Calculated properties

Task: estimate the r2SCAN+rVV10 result for CsAgF5 in P21.
Answer: density 4.59 g/cm³, energy above competing phases 27 meV/atom and cohesive energy 2.90 eV/atom

Task: estimate the HSE result for RbCrMo₂O₈ (rubidium chromium molybdenum oxide) in P3̄, #147.
Answer: computed band gap 4.22 eV

Q: What does HSE give for Rh₃Te₃BrCl₂ in C2/m, #12?
A: The computed band gap is 1.60 eV.

Q: What does r²SCAN give for intermetallic Pd₉Cu₇ in Pm3̄m, #221?
A: The net moment is 0.00 μB per atom.